DFT results

Calculations on Al2Lu in the amorphous state (formed by rapid cooling of the melt) with DFT (PBEsol) (remark: a learned potential made the glass) yield a minimum Lu–Lu nearest-neighbour separation of 3.09 Å, a shortest Lu–Al distance of 2.75 Å and a minimum Al–Al nearest-neighbour separation of 2.49 Å.

With DFT (PBEsol), we obtain for LuSi in the amorphous state (formed by rapid cooling of the melt) (remark: a learned potential made the glass) a minimum Lu–Lu nearest-neighbour separation of 3.04 Å, a shortest Lu–Si distance of 2.57 Å and a minimum Si–Si nearest-neighbour separation of 2.22 Å.